DFT results

Task: estimate the GGA-PBEsol result for Mg2SeTe (space group I-42d) (+2.4% biaxial strain in the (001) plane, other dimensions held) (remark: without LO-TO splitting).
Answer: highest Γ-point phonon frequency 281 1/cm

Q: What does r²SCAN give for Zr₂Co₂Sn (space group Cmmm) (remark: without LO-TO splitting)?
A: The highest Γ-point phonon frequency is 233 1/cm.

Task: estimate the r²SCAN result for Ta2CSb (space group P63/mmc) (remark: without LO-TO splitting).
Answer: highest Γ-point phonon frequency 611 1/cm

Q: What does AM05 give for MgLa₂TlN (space group P4/mmm) (remark: without LO-TO splitting)?
A: The highest Γ-point phonon frequency is 366 1/cm.

Q: What does MACE-MPA-0 (machine-learned potential) give for ordered InP₀.₂Sb₀.₈ (space group R3m) (remark: without LO-TO splitting)?
A: The highest Γ-point phonon frequency is 277 1/cm.

Q: What does PET-MAD-S 1.6 (machine-learned potential) give for PtRh₂Cd (space group Cmmm) (remark: without LO-TO splitting)?
A: The highest Γ-point phonon frequency is 240 1/cm.

Q: What does LDA give for SrLi₂Al₃ (space group P6/mmm) (remark: without LO-TO splitting)?
A: The highest Γ-point phonon frequency is 458 1/cm.

Task: estimate the r²SCAN result for In₂Al₂P₃Sb (space group R3m) (-1% biaxial strain parallel to (112̄0)) (remark: without LO-TO splitting).
Answer: highest Γ-point phonon frequency 444 1/cm

Q: What does EAM (force field) give for hcp gold (remark: without LO-TO splitting)?
A: The highest Γ-point phonon frequency is 117 1/cm.

Q: What does HISS give for AlYZn4 (space group P6/mmm) (remark: without LO-TO splitting)?
A: The highest Γ-point phonon frequency is 222 1/cm.

Task: estimate the GGA-PBEsol result for HfW₃ (space group P4/mmm) (remark: without LO-TO splitting).
Answer: highest Γ-point phonon frequency 211 1/cm

Task: estimate the r²SCAN result for aluminum niobate (space group F4̄3m) (remark: without LO-TO splitting).
Answer: highest Γ-point phonon frequency 1049 1/cm

Q: What does Stillinger-Weber (force field) give for Hg₆S₃Se₂Te (space group P4̄m2) (remark: without LO-TO splitting)?
A: The highest Γ-point phonon frequency is 337 1/cm.

Task: estimate the PET-MAD-S 1.6 (machine-learned potential) result for FeB-type hafnium monosilicide (space group Pnma) (+3.38% [010]/[100] shear strain) (remark: without LO-TO splitting).
Answer: highest Γ-point phonon frequency 423 1/cm

Task: estimate the MACE-MPA-0+D3(BJ) (machine-learned potential) result for In₄PAsSb₂ (space group R3m) (at a pressure of 0.5 GPa) (remark: without LO-TO splitting).
Answer: highest Γ-point phonon frequency 293 1/cm

Q: What does HISS give for MgBeHg₂S₄ (space group I4̄2m) (remark: without LO-TO splitting)?
A: The highest Γ-point phonon frequency is 492 1/cm.

Task: estimate the r²SCAN result for SrSnF₆ (space group Fm3̄m) (remark: without LO-TO splitting).
Answer: highest Γ-point phonon frequency 616 1/cm

Q: What does PET-MAD-S 1.6 (machine-learned potential) give for InAlPAs (space group Pmm2) (uniaxial [001] strain of -1.5%) (remark: without LO-TO splitting)?
A: The highest Γ-point phonon frequency is 416 1/cm.

Task: estimate the PET-OMAD-S (machine-learned potential) result for Mn2P (space group I4/mcm) (+2.4% shear strain between [001] and [110]) (remark: without LO-TO splitting).
Answer: highest Γ-point phonon frequency 550 1/cm

Q: What does r²SCAN give for Cs₂H₂FI₃ (space group Fmm2) (remark: without LO-TO splitting)?
A: The highest Γ-point phonon frequency is 3276 1/cm.

Q: What does LDA give for LiTlO (space group R3̄m) (remark: without LO-TO splitting)?
A: The highest Γ-point phonon frequency is 536 1/cm.

Task: estimate the r²SCAN result for LuAlTa2O8 (space group P2/m) (remark: without LO-TO splitting).
Answer: highest Γ-point phonon frequency 838 1/cm

Task: estimate the GGA-PBEsol result for KNa₄CuO₂Se (space group P4/mmm) (uniaxial [001] strain of -1.5%) (remark: without LO-TO splitting).
Answer: highest Γ-point phonon frequency 673 1/cm

Q: What does r²SCAN give for Hf₂MoIn (space group P4/mmm) (at a pressure of 4 GPa) (remark: without LO-TO splitting)?
A: The highest Γ-point phonon frequency is 205 1/cm.

Task: estimate the SevenNet-0 (machine-learned potential) result for Y₂Ni₂Te (space group P6̄m2) (+1% biaxial strain parallel to (0001)) (remark: without LO-TO splitting).
Answer: highest Γ-point phonon frequency 159 1/cm

Task: estimate the r2SCAN+D3(BJ) result for Sn₂PtS₄Se₂ (space group C2/m) (-0.5% biaxial strain parallel to (100)) (remark: without LO-TO splitting).
Answer: highest Γ-point phonon frequency 326 1/cm

Task: estimate the HSE result for MgCu₄Tl (space group F4̄3m) (remark: without LO-TO splitting).
Answer: highest Γ-point phonon frequency 273 1/cm

Task: estimate the GGA-PBEsol result for cobalt sulfarsenide (space group P2₁3) (remark: without LO-TO splitting).
Answer: highest Γ-point phonon frequency 393 1/cm

Task: estimate the GGA-PBEsol result for KIrS2 (space group R3m) (+3% uniaxial strain along [0001]) (remark: without LO-TO splitting).
Answer: highest Γ-point phonon frequency 343 1/cm

Q: What does GGA-PBEsol give for BeAg₂TiS₄ (space group I4̄2m) (uniaxial [100] strain of -1%) (remark: without LO-TO splitting)?
A: The highest Γ-point phonon frequency is 481 1/cm.

Q: What does r²SCAN give for Al6As5Sb (space group C222) (at 3 GPa) (remark: without LO-TO splitting)?
A: The highest Γ-point phonon frequency is 399 1/cm.

Q: What does GGA-PBEsol give for barium diselenide (space group C2/m) (remark: doubtful: the k-mesh, or the interpolation on it, may be too coarse; without LO-TO splitting)?
A: The highest Γ-point phonon frequency is 170 1/cm.